{"compound": "FeNb6O4", "space_group": "P4/mmm, tetragonal", "method": "GGA-PBEsol", "formation energy [eV/atom]": -1.5}
{"compound": "copper(II) phosphate (Cu3(PO4)2)", "space_group": "P2_1/c, monoclinic", "method": "HSE", "formation energy [eV/atom]": -1.6, "measured": "Cu3(PO4)2 (P-1): formation enthalpy = -1.779 eV/atom (298 K)"}
{"compound": "Mn4Co4C", "space_group": "I4/mmm", "method": "r²SCAN", "formation energy [eV/atom]": -0.1}
{"compound": "tetragonal silver indium sulfide", "method": "r²SCAN+rVV10", "formation energy [eV/atom]": -0.6}
{"compound": "alpha-bismuth niobate", "method": "r²SCAN", "formation energy [eV/atom]": -2.3}
{"compound": "MgPNS2", "space_group": "P4_1, tetragonal", "method": "r²SCAN+rVV10", "formation energy [eV/atom]": -0.9}
{"compound": "rhenium diboride (ReB2)", "space_group": "R-3m, rhombohedral", "method": "r²SCAN", "formation energy [eV/atom]": -0.4}
{"compound": "BiCuNi2O4", "space_group": "Cmce, orthorhombic", "system": "without spin polarization", "method": "r²SCAN+rVV10", "formation energy [eV/atom]": -1.0}
{"compound": "ScNbSe4", "space_group": "P2/c", "method": "r²SCAN+rVV10", "formation energy [eV/atom]": -1.3}
{"compound": "Cu3VS3", "space_group": "P1", "method": "r²SCAN+rVV10", "formation energy [eV/atom]": -0.5}
{"compound": "NaZnAl2N3", "space_group": "P21/c", "method": "r²SCAN", "formation energy [eV/atom]": -1.0}
{"compound": "Mn3SnC", "space_group": "Pm-3m, cubic", "method": "r²SCAN", "formation energy [eV/atom]": -0.1}
{"compound": "BeSnBi2", "space_group": "P3m1, trigonal", "method": "r²SCAN+rVV10", "formation energy [eV/atom]": 0.1}
{"compound": "Ni2MoS5", "space_group": "P3m1, trigonal", "method": "r²SCAN+rVV10", "formation energy [eV/atom]": -0.6}
{"compound": "Bi6Po2Te4Se3", "space_group": "P-3m1", "method": "r²SCAN+D4", "formation energy [eV/atom]": -0.3}
{"compound": "Ca2SnI3", "space_group": "R-3m, rhombohedral", "method": "r²SCAN+rVV10", "formation energy [eV/atom]": -1.5}